Simulation summary

transition-state theory on r²SCAN+rVV10 gives a single Cu adatom at a B step (with a triangular microfacet), with Ta in every second site of its edge, of Cu(111) (remark: this method missed its lab check on barriers; the adatom is metastable, as it's lower once it enters or rearranges the surface; the added element's arrangement is assumed; only a scale, as the barrier is under 3 kT) a rate constant k(25 °C) per path for terrace hops of 4.1e+11 s⁻¹, a rate constant k(100 °C) per path for terrace hops of 5.6e+11 s⁻¹, a rate constant k(250 °C) per path for terrace hops of 8.2e+11 s⁻¹ and a rate constant k(400 °C) per path for terrace hops of 1e+12 s⁻¹.